Calculated properties

Task: estimate the HSE06 on r2SCAN geometries result for a Zn atom (bonded to 4 O at 1.92 to 2.02 Å) (the higher in coupling of 2 such) in a-InGaZnO₄ cooled at a rate of 270 × 10¹² K/s (defect-free quenched configuration #1) (remark: such values missed their lab check; a learned potential made the glass).
Answer: quadrupole coupling C_Q of ⁶⁷Zn 21.8 MHz